| formula | symmetry | functional | remark | magnetic moment per atom [μ_B/atom] |
|---|---|---|---|---|
| LaCuNb2O7 | P4/mmm, no. 123 | DFT-r2SCAN | - | 0.00 |
| CrSe2 | P-3m1 | DFT-r2SCAN | - | 0.77 |
| Na4WO5 | P-1, no. 2 | DFT-r2SCAN | - | 0.00 |
| Hf2NiP | P2_1/m, no. 11 | DFT-r2SCAN | - | 0.00 |
| CrZr3S6 | R-3 | DFT-r2SCAN | - | 0.00 |
| CaLa2Te4 | I-42d, no. 122 | DFT-HSE06 | - | 0.00 |
| Rb3Ga2As2 | Immm | DFT-r2SCAN | - | 0.00 |
| Lu2Co2Cl | P63/mmc | DFT-PBEsol | - | 0.00 |
| ScCuSi | Pnma | DFT-r2SCAN | - | 0.00 |
| PdSe | P4_2/m, no. 84 | DFT-r2SCAN | - | 0.00 |
| AgGaO2 | Pna21 | r2SCAN+rVV10 | - | 0.00 |
| Sc2MgH2 | I4/mmm | DFT-r2SCAN | - | 0.00 |
| CuGeAsTe | R3m, no. 160 | r2SCAN+rVV10 | - | 0.00 |
| Hf3Cr2Ga6 | Pmmn, no. 59 | DFT-r2SCAN | - | 0.00 |
| YAuS2 | R-3m | DFT-HSE06 | - | 0.00 |
| SmAgF4 | I4_1/amd, no. 141 | DFT-r2SCAN | 4f moments left out | 0.00 |
| rhombohedral Al4C3 | R-3m | r2SCANh | - | 0.00 |
| Ba2MgB6O12 | R-3, no. 148 | DFT-r2SCAN | - | 0.00 |
| Fe6CoGe | R-3m, no. 166 | DFT-r2SCAN | - | 2.21 |
| La2MoO5 | P4/m, no. 83 | r2SCAN+U | - | 0.00 |
| TcP3 | Pnma | DFT-r2SCAN | - | 0.00 |
| Ba4GaSbO8 | Cmmm | DFT-r2SCAN | - | 0.00 |
| NaInO | C2/m, no. 12 | DFT-r2SCAN | - | 0.00 |
| La3PN5 | P-1, no. 2 | r2SCAN+rVV10 | - | 0.00 |
| YHfNi | P4/nmm | DFT-r2SCAN | - | 0.00 |
| orthorhombic perovskite ScCrO3 | - | DFT-HSE06 | - | 0.00 |
| Pu3Al | Pm-3m, no. 221 | DFT-r2SCAN | - | 4.39 |
| SrC4H4O6·H2O | P2_1, no. 4 | r2SCAN+rVV10 | - | 0.00 |
| Ba2Sr2As2O | I4/mmm, no. 139 | DFT-r2SCAN | - | 0.00 |
| Ti4Zn2O | Fd-3m, no. 227 | DFT-r2SCAN | - | 0.00 |
| Ti3GaC | Pm-3m, no. 221 | DFT-r2SCAN | - | 0.00 |
| Zr2InC MAX phase | - | DFT-r2SCAN | - | 0.00 |